Calculated properties

A neutral N vacancy in CrNiN2 (space group I-42d) (32-atom cell, from the pure elements) was studied in DFT (r2SCAN) (remark: doubtful: it includes the strain energy of another functional's geometry), where its E_f equals 1.65 eV.

A neutral magnesium interstitial in Mg₅Zn₂In (space group Fmmm, #69) (32-atom cell, from the pure elements) was studied in hybrid DFT (HSE06) (remark: doubtful: it includes the strain energy of another functional's geometry), where its E_f equals 0.82 eV.

Within DFT (r2SCAN), a neutral indium vacancy (next to 2 As and 2 Sb) in In₂Ga₃AsSb₄ (space group Imm2, #44) (30-atom cell, from the pure elements) is found to have an E_f of 2.82 eV.

Within DFT (r2SCAN), a neutral sulfur-on-lead antisite defect (site 6 of 6) in Pb₃S₂Se (space group Cm, #8) (36-atom cell, from the pure elements) is found to have an E_f of 2.21 eV.

Within DFT (r2SCAN), a neutral copper vacancy (site 3 of 3) in Mg₄IrCu₃ (space group P4/mmm, #123) (32-atom cell, from the pure elements) is found to have an E_f of 0.27 eV.

A neutral Bi interstitial in Ca2BiAs (space group P4/mmm) (32-atom cell, from the pure elements) was studied in hybrid DFT (HSE06) (remark: doubtful: it includes the strain energy of another functional's geometry), where its E_f equals 2.14 eV.

Within SevenNet-0 (machine-learned potential), a neutral phosphorus interstitial in Ba₄P₂S (space group I4₁/amd, #141) (28-atom cell, from the pure elements) is found to have an E_f of 0.09 eV.

Within hybrid DFT (HSE06), a neutral indium interstitial in La₆In₂C (space group Fm3̄m, #225) (36-atom cell, from the pure elements) (remark: doubtful: it includes the strain energy of another functional's geometry) is found to have an E_f of 0.52 eV.

Within PET-OMat-S (machine-learned potential), a neutral aluminum vacancy (site 2 of 3) in GaAlAs₂ (space group P3m1, #156) (48-atom cell, from the pure elements) is found to have an E_f of 3.55 eV.

Within MACE-MPA-0 (machine-learned potential), a neutral Pt vacancy (next to 4 Mg and 8 Pt) in MgPt6Sn (space group P4/mmm) (32-atom cell, from the pure elements) is found to have an E_f of 1.86 eV.

Within hybrid DFT (HSE06), a neutral phosphorus-on-aluminum antisite defect in Ti₆Al₂P (space group P6̄2m, #189) (54-atom cell, from the pure elements) (remark: doubtful: it includes the strain energy of another functional's geometry) is found to have an E_f of -2.44 eV.

Within DFT-PBEsol, a neutral mercury vacancy (next to 3 S and 1 Te) in Cd₂Hg₂STe₃ (space group P3m1, #156) (32-atom cell, from the pure elements) is found to have an E_f of 1.52 eV.

Within DFT (r2SCAN), a neutral La vacancy in LaRu2Ga3 (space group P6/mmm) (36-atom cell, from the pure elements) is found to have an E_f of 3.55 eV.

Within DFT (r2SCAN), a neutral sulfur vacancy (site 1 of 5) in Cd₄Zn₃S₅Te₂ (space group R3m, #160) (42-atom cell, from the pure elements) is found to have an E_f of 2.86 eV.

Within DFT (r2SCAN), a neutral manganese-on-vanadium antisite defect in YMnVSi₂ (space group I4̄m2, #119) (25-atom cell, from the pure elements) (remark: doubtful) is found to have an E_f of 0.06 eV.

A neutral Nb vacancy in NbSi (space group P213) (32-atom cell, Si-rich) was studied in DFT-PBEsol, where its E_f equals 2.68 eV.